1. interface of Bi0.5La0.5AlO3 with Y0.5La0.5AlO3, pseudomorphic on Y0.5La0.5AlO3(001): a dielectric-dependent hybrid + spin-orbit coupling E_v(Bi0.5La0.5AlO3) - E_v(Y0.5La0.5AlO3) 0.653 eV, calculated band gap E_g of Bi0.5La0.5AlO3 3.582 eV, calculated band gap E_g of Y0.5La0.5AlO3 6.691 eV
2. β-Al0.5Ga1.5O3/β-Al0.5In0.25Ga1.25O3 on β-Ga2O3(−201): a dielectric-dependent hybrid + spin-orbit coupling (remark: this method failed a lab check: barrier for holes) E_v(β-Al0.5Ga1.5O3) - E_v(β-Al0.5In0.25Ga1.25O3) -0.164 eV
3. Al0.875Ga0.125N/AlN on AlN(0001): HSE06 + spin-orbit coupling (remark: this method failed a lab check: barrier for holes) E_v(Al0.875Ga0.125N) - E_v(AlN) 0.038 eV
4. PbZrO3/LaSc0.25Lu0.75O3 on LaSc0.25Lu0.75O3(001): a dielectric-dependent hybrid + spin-orbit coupling E_v(PbZrO3) - E_v(LaSc0.25Lu0.75O3) 0.418 eV, calculated band gap E_g of PbZrO3 3.372 eV, calculated band gap E_g of LaSc0.25Lu0.75O3 6.296 eV
5. BiScO3/KNbO3 on KTaO3(001): a dielectric-dependent hybrid + spin-orbit coupling E_v(BiScO3) - E_v(KNbO3) 0.644 eV, calculated band gap E_g of BiScO3 3.525 eV, calculated band gap E_g of KNbO3 2.902 eV
6. interface of β-AlGa0.5In0.5O3 with β-Ga2O3, pseudomorphic on β-AlGa0.5In0.5O3(001): a dielectric-dependent hybrid + spin-orbit coupling (remark: this method failed a lab check: barrier for holes) E_v(β-AlGa0.5In0.5O3) - E_v(β-Ga2O3) -0.022 eV
7. interface of Cd0.25Mg0.75S0.625Se0.375 with Ga0.5In0.5As, pseudomorphic on InP(110): HSE06 + spin-orbit coupling E_v(Cd0.25Mg0.75S0.625Se0.375) - E_v(Ga0.5In0.5As) -1.771 eV, calculated band gap E_g of Cd0.25Mg0.75S0.625Se0.375 3.076 eV, calculated band gap E_g of Ga0.5In0.5As 0.644 eV
8. In0.1875Al0.375Ga0.4375N/GaN on ZnO(0001): HSE06 + spin-orbit coupling (remark: this method failed a lab check: barrier for holes) E_v(In0.1875Al0.375Ga0.4375N) - E_v(GaN) -0.162 eV
9. interface of Ga0.0625Al0.9375N with Ga0.5Al0.5N, pseudomorphic on AlN(0001): HSE06 + spin-orbit coupling (remark: this method failed a lab check: barrier for holes) E_v(Ga0.0625Al0.9375N) - E_v(Ga0.5Al0.5N) -0.426 eV
10. interface of Ca0.5Ba0.5TiO3 with KSb0.5Ta0.5O3, pseudomorphic on Ca0.5Ba0.5TiO3(001): a dielectric-dependent hybrid + spin-orbit coupling E_v(Ca0.5Ba0.5TiO3) - E_v(KSb0.5Ta0.5O3) 0.906 eV, calculated band gap E_g of Ca0.5Ba0.5TiO3 3.390 eV, calculated band gap E_g of KSb0.5Ta0.5O3 5.479 eV
11. interface of LaSc0.25Al0.75O3 with Sr0.5Ba0.5GeO3, pseudomorphic on SrTiO3(001): a dielectric-dependent hybrid + spin-orbit coupling E_v(LaSc0.25Al0.75O3) - E_v(Sr0.5Ba0.5GeO3) -0.031 eV, calculated band gap E_g of LaSc0.25Al0.75O3 6.115 eV, calculated band gap E_g of Sr0.5Ba0.5GeO3 1.416 eV
12. interface of β-Ga0.75Al1.25O3 with β-Ga1.25Al0.75O3, pseudomorphic on β-Al1.25In0.25Ga0.5O3(−201): a dielectric-dependent hybrid + spin-orbit coupling (remark: this method failed a lab check: barrier for holes) E_v(β-Ga0.75Al1.25O3) - E_v(β-Ga1.25Al0.75O3) -0.159 eV
13. interface of Ga0.3125Al0.6875N with Ga0.875Al0.125N, pseudomorphic on AlN(0001): HSE06 + spin-orbit coupling (remark: this method failed a lab check: barrier for holes) E_v(Ga0.3125Al0.6875N) - E_v(Ga0.875Al0.125N) -0.494 eV
14. interface of Cd0.4375Mg0.5625S0.4375Se0.5625 with Ga0.3125In0.6875As, pseudomorphic on Cd0.125Mg0.875Se(110): HSE06 + spin-orbit coupling E_v(Cd0.4375Mg0.5625S0.4375Se0.5625) - E_v(Ga0.3125In0.6875As) -1.528 eV, calculated band gap E_g of Cd0.4375Mg0.5625S0.4375Se0.5625 2.645 eV, calculated band gap E_g of Ga0.3125In0.6875As 0.445 eV
15. interface of KTaO3 with SrTiO3, pseudomorphic on SrTiO3(001): a dielectric-dependent hybrid + spin-orbit coupling E_v(KTaO3) - E_v(SrTiO3) -0.529 eV, calculated band gap E_g of KTaO3 3.854 eV, calculated band gap E_g of SrTiO3 3.447 eV
16. interface of β-Al0.25In0.25Ga1.5O3 with β-Ga1.5Al0.5O3, pseudomorphic on β-Ga2O3(001): a dielectric-dependent hybrid + spin-orbit coupling (remark: this method failed a lab check: barrier for holes) E_v(β-Al0.25In0.25Ga1.5O3) - E_v(β-Ga1.5Al0.5O3) 0.008 eV